Within DFT-PBEsol, monoclinic NaOH (-1% equibiaxial strain in (001)) is found to have a distance from H to its farthest first-shell neighbor of 0.977 Å and a strain perpendicular to the (001) plane of 0.476 %.